Calculated properties

When a surface Hf atom (bonded to 6 O, and to N of the adsorbate; 1.8 Å below the adsorbate-free surface's top heavy atom) beside intact adsorbed tBuNH2 on surface-hydroxylated m-HfO2(-111) (2.3 OH_t and 2.3 OH_br per nm²) (surface coverage 0.76 nm⁻²) is calculated with r²SCAN ΔSCF on r²SCAN+rVV10 geometries (remark: its lab check passed, but had no case like this; its calibration, in a metal, may not carry over; less sure for a transition metal in a compound), the Hf 4f7/2 BE (vs. E_vac of the adsorbate-free surface, one-point calibration to experiment) is 21.46 eV.